Sc₂InAl₂N₅ (R3̄m) ((112̄0) plane strained biaxially by -1.2%) was studied in DFT (PBE) (remark: doubtful), where its electron effective mass equals 0.42 m_e.
Within PBE+rVV10L, Ta2O5 (Cmmm) (+1% biaxial strain in the (100) plane, other dimensions held) (remark: doubtful) is found to have an electron effective mass of 0.41 m_e.
PbAs₂S₂Te₂ (R3̄m) was studied in DFT-LDA (remark: doubtful: the gap is so narrow that the bands may be inverted), where its electron effective mass equals 0.08 m_e.
SnSi5Ge6 (C2) (+3% uniaxial strain along [010]) was studied in GFN1-xTB (tight binding) (remark: doubtful), where its electron effective mass equals 0.23 m_e.
paraelectric LiNbO₃ (under an applied pressure of 1.5 GPa) was studied in DFT-LDA, where its electron effective mass equals 0.58 m_e.
Within DFT (PBEsol), ZrHf₃O₈ (C222) ((010) plane strained biaxially by +2%) is found to have an electron effective mass of 0.59 m_e.
Within optB88-vdW, Mo₄SSe₇ (P3m1) ((0001) in-plane biaxial strain of +1.6%, no out-of-plane cell relaxation) is found to have an electron effective mass of 0.70 m_e.
Within DFT (PBEsol), ScAlN₂ (R3̄m) (uniaxial strain ε = +2% along [112̄0]) (remark: doubtful) is found to have an electron effective mass of 0.36 m_e.
Sr₂CaTi₂O₇ (I4mm) (ε = +1.5% along [001], all other strain components zero) was studied in DFT (PBE), where its electron effective mass equals 0.61 m_e.
Within RPBE, SrCaTiO₄ (I4mm) ((001) plane strained biaxially by -3%) (remark: doubtful) is found to have an electron effective mass of 0.57 m_e.
Within PBE+D3(BJ)-ATM, BaSrHf2O6 (P4/mmm) (+1% uniaxial strain along [010]) is found to have an electron effective mass of 0.48 m_e.
Within DFT (PBE), CdPtBr6 (R-3m) is found to have an electron effective mass of 0.27 m_e.
Sc₂GaAl₂N₅ (R3m) was studied in DFT-LDA, where its electron effective mass equals 1.34 m_e.
Within LAK, Cd₄Zn₂SSe₅ (P3m1) ((0001) plane strained biaxially by -1.5%) is found to have an electron effective mass of 0.14 m_e.
TiSiO₄ (C2) ((100) plane strained biaxially by +1.5%) was studied in DFT (PBE) (remark: doubtful), where its electron effective mass equals 2.16 m_e.
Within DFT-LDA, CdHg₅S₆ (C2) (remark: doubtful: it relaxed to a cell whose proportions differ from the given one's by over 8%) is found to have an electron effective mass of 0.45 m_e.
half-Heusler HfNiSi ((001) plane strained biaxially by -1.5%) was studied in r2SCAN meta-GGA (remark: doubtful), where its electron effective mass equals 0.68 m_e.
Mo₄SeTe₇ (P3m1) was studied in rev-vdW-DF2 (remark: doubtful), where its electron effective mass equals 0.83 m_e.
AlGa3O6 (R3) (-2% biaxial strain in the (0001) plane) was studied in PBE+D3, where its electron effective mass equals 0.28 m_e.
1T-HfSe2 (P-3m1) (+1% biaxial strain in the (0001) plane) was studied in PBE+D3(BJ) (remark: doubtful: the gap is so narrow that the bands may be inverted), where its electron effective mass equals 0.44 m_e.
Within DFT (PBEsol), Mg₂HfTiO₆ (P4/mmm) is found to have an electron effective mass of 0.28 m_e.
Within WC, LaYSc₂O₆ (Pm) (under an applied pressure of 4.5 GPa) is found to have an electron effective mass of 1.02 m_e.
Within DFT-LDA, MgZn2O3 (Cm) is found to have an electron effective mass of 0.21 m_e.
InScO₃ (Cm) was studied in mBJ, where its electron effective mass equals 0.54 m_e.
Li2SbTaO6 (R3) was studied in DFT (PBEsol), where its electron effective mass equals 0.67 m_e.
Within r2SCAN meta-GGA, CdMgC₂S₆ (R3̄) ((0001) plane strained biaxially by +0.5%) is found to have an electron effective mass of 0.54 m_e.
PbHgS2 (P3m1) was studied in DFT (PBE), where its electron effective mass equals 0.18 m_e.
CdZnHf₂O₆ (R3) was studied in r2SCAN meta-GGA, where its electron effective mass equals 0.43 m_e.
Within mBJ, ScPb₂TaO₆ (C2/m) is found to have an electron effective mass of 0.38 m_e.
SrAl₂HfO₆ (P4/mmm) was studied in r2SCAN meta-GGA, where its electron effective mass equals 0.62 m_e.
GaAl₇N₈ (Pmm2) (ε = +1.5% along [001], all other strain components zero) was studied in DFT (PBEsol), where its electron effective mass equals 0.37 m_e.
Rb₃CsCl₃I (Pm3̄m) (uniaxial strain ε = -2% along [110]) was studied in DFT (PBE), where its electron effective mass equals 0.41 m_e.